Computed values

At the HSE level, an O atom (bonded to 2 Hf at 1.94 to 1.97 Å with an angle of 148°; 1.5 Å into the amorphous HfO2 from the SiO2/HfO2 interface nearest the channel's upper face) in a stack of (001) silicon with HfO$_2$ over a nitrogen-containing SiO$_2$ interlayer (remark: one small model of the interface) shows an oxygen partial atomic charge (IAO scheme, ground state) of -0.73 e.
At the HSE level, an O atom (bonded to 2 Ga at 1.93 to 2.00 Å, 1 Zn at 1.97 Å and 1 In at 2.36 Å; 2.4 Å from the defect's centre; 4.7 Å into the amorphous InGa3Zn2O8 from the interface) at an O vacancy (charge 0; 4.1 Å into the amorphous InGa3Zn2O8 from the interface) in a stack of amorphous HfO$_2$ film on amorphous InGa$_3$Zn$_2$O$_8$ (remark: one small model of the interface; includes a wider rearrangement of the stack) shows an oxygen partial atomic charge (IAO scheme, ground state) of -0.89 e.
At the HSE level, an O atom (bonded to 4 In at 2.11 to 2.26 Å; 2.4 Å into the bixbyite In2O3 from the interface) in a stack of amorphous Al2O3 on bixbyite In2O3(001) (remark: one small model of the interface) shows an oxygen partial atomic charge (IAO scheme, ground state) of -0.82 e.
At the HSE level, an O atom (bonded to 3 Al at 1.75 to 1.93 Å; 1.2 Å from the defect's centre; 3.2 Å into the amorphous Al2O3 from the interface) at an O vacancy (charge +2; 3.1 Å into the amorphous Al2O3 from the interface) in a stack of amorphous ZrO$_2$ film on amorphous Al$_2$O$_3$ (remark: one small model of the interface; includes a wider rearrangement of the stack; atoms move off their sites; the defect has rebonded away from its first site) shows an oxygen partial atomic charge (IAO scheme, ground state) of -0.89 e.
According to HSE06 on HSE06+D3(BJ) geometries, an O atom (bonded to 2 Hf at 1.98 to 2.01 Å with an angle of 104°; 5.5 Å into the amorphous HfO2 from the interface) in a stack of amorphous HfO$_2$/monolayer WSe$_2$ stack (remark: one small model of the interface) has an oxygen partial atomic charge (IAO scheme, ground state) of -0.77 e.
At the HSE level, an O atom (bonded to 2 Si at 1.64 to 1.65 Å with an angle of 127°; 6.1 Å into the amorphous SiO2 from the interface) in a stack of nitrided SiO2 on Si(110) (remark: one small model of the interface) shows an oxygen partial atomic charge (IAO scheme, ground state) of -0.93 e.
According to HSE, an O atom (bonded to 4 Hf at 2.11 to 2.52 Å; 2.5 Å from the defect's centre; 2.6 Å into the monoclinic HfO2 from the interface) at an O vacancy (charge 0; 1.5 Å into the monoclinic HfO2 from the interface) in a stack of amorphous SiO$_2$ with a monoclinic HfO$_2$(001) overlayer (remark: one small model of the interface) has an oxygen partial atomic charge (IAO scheme, ground state) of -0.79 e.
At the HSE level, an O atom (bonded to 1 H at 1.05 Å and 2 Si at 1.72 to 1.73 Å; bonded to the added H; 4.2 Å into the amorphous SiO2 from the interface) at interstitial H (charge +1; 4.8 Å into the amorphous SiO2 from the interface) in a stack of film of SiO$_2$ on (001) Si$_{0.5}$Ge$_{0.5}$ fully strained to Si (remark: one small model of the interface; the alloy is an ordered stand-in) shows an oxygen partial atomic charge (IAO scheme, ground state) of -0.79 e.
At the HSE level, an O atom (bonded to 2 Ge at 1.79 to 1.80 Å with an angle of 135°; 0.8 Å into the Ge from the interface) in a stack of GeO$_2$ on (001) germanium (remark: one small model of the interface) shows an oxygen partial atomic charge (IAO scheme, ground state) of -0.80 e.
At the HSE level, an O atom (bonded to 3 Hf at 2.04 to 2.16 Å; 6.0 Å into the amorphous HfO2 from the interface) in a stack of amorphous HfO$_2$ film on amorphous In$_3$GaZn$_2$O$_8$ (remark: one small model of the interface) shows an oxygen partial atomic charge (IAO scheme, ground state) of -0.77 e.
According to HSE06 on HSE06+D3(BJ) geometries, an O atom (bonded to 4 Hf at 2.09 to 2.43 Å; 2.6 Å from the defect's centre; 3.0 Å into the amorphous HfO2 from the interface) at an O dangling bond (backed by two Hf) (charge -1; 1.2 Å into the amorphous HfO2 from the interface) in a stack of amorphous HfO$_2$/monolayer MoS$_2$ stack (remark: one small model of the interface) has an oxygen partial atomic charge (IAO scheme, ground state) of -0.80 e.
According to HSE, an O atom (bonded to 2 Si at 1.61 to 1.64 Å with an angle of 125°; 2.3 Å into the amorphous SiO2 from the SiO2/ZrO2 interface nearest the channel's lower face) in a stack of ZrO$_2$/SiO$_2$ bilayer on (001) silicon (remark: one small model of the interface) has an oxygen partial atomic charge (IAO scheme, ground state) of -0.92 e.
According to HSE, an O atom (bonded to 2 Al at 1.84 to 1.99 Å, 1 Zr at 2.13 Å and 1 Hf at 2.25 Å; at the interface) in a stack of orthorhombic Hf$_{0.5}$Zr$_{0.5}$O$_2$(100)/amorphous Al$_2$O$_3$ stack (remark: one small model of the interface; the alloy is an ordered stand-in) has an oxygen partial atomic charge (IAO scheme, ground state) of -0.83 e.
At the HSE level, an O atom (bonded to 3 Al at 1.74 to 1.97 Å; 1.1 Å from the defect's centre; 4.7 Å into the amorphous Al2O3 from the interface at the N face (000-1) of Al0.25Ga0.75N) at an O vacancy (charge +2; 3.9 Å into the amorphous Al2O3 from the interface at the N face (000-1) of Al0.25Ga0.75N) in a stack of Al$_2$O$_3$/Al$_{0.25}$Ga$_{0.75}$N(0001) interface (remark: one small model of the interface; the glass has partly ordered; includes a wider rearrangement of the stack; atoms move off their sites) shows an oxygen partial atomic charge (IAO scheme, ground state) of -0.89 e.
At the HSE level, an O atom (bonded to 2 Zn at 1.87 to 1.89 Å and 1 In at 2.07 Å; 1.2 Å into the amorphous InGaZnO4 from the interface) in a stack of amorphous SiO$_2$ on an amorphous InGaZnO$_4$ substrate (structural model 2) (remark: one small model of the interface) shows an oxygen partial atomic charge (IAO scheme, ground state) of -1.17 e.
At the HSE level, an O atom (bonded to 3 Al at 1.73 to 2.07 Å; 4.2 Å into the amorphous Al2O3 from the interface) in a stack of amorphous Al$_2$O$_3$ film on amorphous In$_3$GaZn$_2$O$_8$ (remark: one small model of the interface) shows an oxygen partial atomic charge (IAO scheme, ground state) of -0.92 e.
At the HSE level, an O atom (bonded to 2 Si at 1.64 Å with an angle of 164°; 2.4 Å into the amorphous SiO2 from the Si/SiO2 interface at the channel's upper face) in a stack of Hf$_{0.5}$Zr$_{0.5}$O$_2$/SiO$_2$ bilayer on (001) silicon (remark: one small model of the interface) shows an oxygen partial atomic charge (IAO scheme, ground state) of -0.91 e.
According to HSE, an O atom (bonded to 4 Hf at 2.13 to 2.28 Å; 4.8 Å into the amorphous HfO2 from the interface) in a stack of amorphous HfO$_2$ film on amorphous In$_2$O$_3$ (remark: one small model of the interface) has an oxygen partial atomic charge (IAO scheme, ground state) of -0.78 e.
According to HSE, an O atom (bonded to 3 Sn at 2.06 to 2.07 Å; 5.8 Å into the rutile SnO2 from the interface) in a stack of amorphous SiO2 on rutile SnO2(101) (remark: one small model of the interface) has an oxygen partial atomic charge (IAO scheme, ground state) of -0.89 e.
According to HSE, an O atom (bonded to 2 Hf at 2.02 to 2.27 Å and 1 In at 2.17 Å; 1.6 Å into the amorphous HfO2 from the interface) in a stack of HfO2 on In-terminated InP(001) (remark: one small model of the interface) has an oxygen partial atomic charge (IAO scheme, ground state) of -0.81 e.
At the HSE level, an O atom (bonded to 1 Si at 1.71 Å and 2 Al at 1.84 to 2.07 Å; 4.3 Å from the defect's centre; 0.9 Å into the amorphous Al2O3 from the interface) at an O vacancy (charge +2; 0.5 Å into the amorphous SiO2 from the interface) in a stack of amorphous Al2O3 on amorphous SiO2 (remark: one small model of the interface) shows an oxygen partial atomic charge (IAO scheme, ground state) of -0.86 e.
At the HSE level, an O atom (bonded to 2 Si at 1.69 to 1.70 Å with an angle of 115°; 2.3 Å from the defect's centre; 2.1 Å into the amorphous Si3N4 from the interface) at a Si dangling bond (backed by three N) (charge 0; spin moment 1 μB; 2.3 Å into the amorphous Si3N4 from the interface) in a stack of SiO$_2$-covered Si$_3$N$_4$ (model 2) (remark: one small model of the interface) shows an oxygen partial atomic charge (IAO scheme, ground state) of -0.90 e.
According to HSE, an O atom (bonded to 4 Al at 1.81 to 1.99 Å; 3.9 Å from the defect's centre; 3.2 Å into the amorphous Al2O3 from the interface) at an O vacancy (charge +2; 5.8 Å into the amorphous Al2O3 from the interface) in a stack of Al$_2$O$_3$ on the cation-terminated In$_{0.5}$Ga$_{0.5}$As(001) surface (remark: one small model of the interface; the alloy is an ordered stand-in; atoms move off their sites) has an oxygen partial atomic charge (IAO scheme, ground state) of -0.89 e.
At the HSE06 on HSE06+D3(BJ) geometries level, an O atom (bonded to 2 Al at 1.70 to 1.73 Å with an angle of 130°; 1.9 Å into the amorphous Al2O3 from the interface) in a stack of amorphous Al$_2$O$_3$/monolayer MoS$_2$ stack (remark: one small model of the interface) shows an oxygen partial atomic charge (IAO scheme, ground state) of -0.97 e.
According to HSE, an O atom (bonded to 3 Si at 1.72 to 1.81 Å; 4.6 Å from the defect's centre; 3.0 Å into the amorphous SiO2 from the interface at the Ga face (0001) of GaN) at an O vacancy (charge +2; 1.2 Å into the amorphous SiO2 from the interface at the Ga face (0001) of GaN) in a stack of SiO$_2$/GaN structure with polar interfaces (remark: one small model of the interface; atoms move off their sites) has an oxygen partial atomic charge (IAO scheme, ground state) of -0.85 e.
At the HSE level, an O atom (bonded to 1 Ga at 1.83 Å and 2 In at 2.02 to 2.21 Å; 2.8 Å from the defect's centre; 5.1 Å into the amorphous InGaZnO4 from the interface) at an O vacancy (charge +2; 5.2 Å into the amorphous InGaZnO4 from the interface) in a stack of amorphous HfO$_2$ film on amorphous InGaZnO$_4$ (remark: one small model of the interface; includes a wider rearrangement of the stack; atoms move off their sites) shows an oxygen partial atomic charge (IAO scheme, ground state) of -0.81 e.
According to HSE, an O atom (bonded to 1 Si at 1.68 Å and 2 Al at 1.81 to 1.88 Å; 5.0 Å into the amorphous Al2SiO5 from the interface at the N face (000-1) of GaN) in a stack of Al$_2$SiO$_5$/GaN(0001) interface (remark: one small model of the interface) has an oxygen partial atomic charge (IAO scheme, ground state) of -0.87 e.
According to HSE, an O atom (bonded to 1 Ge at 1.76 Å and 3 Hf at 2.21 to 2.60 Å; 0.9 Å into the amorphous HfO2 from the interface) in a stack of HfO$_2$ on (001) germanium (remark: one small model of the interface) has an oxygen partial atomic charge (IAO scheme, ground state) of -0.79 e.
At the HSE level, an O atom (bonded to 1 H at 0.97 Å and 1 Si at 1.65 Å with an angle of 112°; bonded to the added H; 3.1 Å into the amorphous SiO2 from the interface at the Si face (0001) of 4H-SiC) at interstitial H (charge +1; 3.8 Å into the amorphous SiO2 from the interface at the Si face (0001) of 4H-SiC) in a stack of 4H-SiC with SiO$_2$ films on its polar faces (remark: one small model of the interface; a bond of the stack has broken) shows an oxygen partial atomic charge (IAO scheme, ground state) of -0.81 e.
At the HSE level, an O atom (bonded to 1 Si at 1.62 Å and 3 La at 2.52 to 2.87 Å; 0.3 Å into the amorphous La2O3 from the interface) in a stack of amorphous La$_2$O$_3$ film on amorphous SiO$_2$ (remark: one small model of the interface) shows an oxygen partial atomic charge (IAO scheme, ground state) of -0.88 e.
According to HSE, an O atom (bonded to 1 Al at 1.84 Å and 2 Ga at 1.84 to 1.94 Å; 0.5 Å into the amorphous Al2O3 from the interface) in a stack of amorphous Al$_2$O$_3$ film on amorphous InGa$_3$Zn$_2$O$_8$ (remark: one small model of the interface) has an oxygen partial atomic charge (IAO scheme, ground state) of -0.80 e.
At the HSE level, an O atom (bonded to 2 Al at 1.83 to 2.03 Å and 2 Zn at 1.96 to 2.00 Å; bonded to the added Al; 0.6 Å into the amorphous InGaZn4O7 from the interface) at Al on Zn's site with added H (charge +2; 2.2 Å into the amorphous InGaZn4O7 from the interface) in a stack of amorphous Al$_2$O$_3$ film on amorphous InGaZn$_4$O$_7$ (remark: one small model of the interface; includes a wider rearrangement of the stack) shows an oxygen partial atomic charge (IAO scheme, ground state) of -1.05 e.